{"formula": "D022 TaAl3", "sg": "I4/mmm", "case": "+0.75% shear strain between [100] and [001]", "xc": "EAM (force field)", "lowest zone-center optical phonon frequency (negative if imaginary) [cm-1]": 111.5}
{"formula": "orthorhombic Hf2TiGeO8", "sg": "C222, orthorhombic", "case": "fixed Hf2SnGeO8 cell", "xc": "r²SCAN", "remark": "doubtful: two programs disagree under PBEsol", "lowest zone-center optical phonon frequency (negative if imaginary) [cm-1]": 33.42}